Computed values

We ran DFT (r2SCAN) on Sr3Pd3Sb [Cmcm] and found that its imaginary part of the interband dielectric function at 0.5 eV is 46, its imaginary part of the interband dielectric function at 0.75 eV is 28, its imaginary part of the interband dielectric function at 1 eV is 23, its imaginary part of the interband dielectric function at 1.25 eV is 16, its imaginary part of the interband dielectric function at 1.5 eV is 13 and its imaginary part of the interband dielectric function at 2 eV is 12.
When TaNi6Al [P4/mmm] is calculated with DFT (r2SCAN), the imaginary part of the interband dielectric function at 0.5 eV is 5.6, the imaginary part of the interband dielectric function at 0.75 eV is 16, the imaginary part of the interband dielectric function at 1 eV is 62, the imaginary part of the interband dielectric function at 1.25 eV is 63, the imaginary part of the interband dielectric function at 1.5 eV is 50 and the imaginary part of the interband dielectric function at 2 eV is 34.
We ran DFT (r2SCAN) on Ca2PdAg [Fm-3m] and found that its imaginary part of the interband dielectric function at 3 eV is 5.3 and its imaginary part of the interband dielectric function at 5 eV is 4.2.
When LaHf2N3 [P-3m1] is calculated with DFT (r2SCAN), the imaginary part of the interband dielectric function at 0.5 eV is 81, the imaginary part of the interband dielectric function at 0.75 eV is 46, the imaginary part of the interband dielectric function at 1 eV is 21, the imaginary part of the interband dielectric function at 1.25 eV is 15, the imaginary part of the interband dielectric function at 1.5 eV is 12 and the imaginary part of the interband dielectric function at 2 eV is 3.3.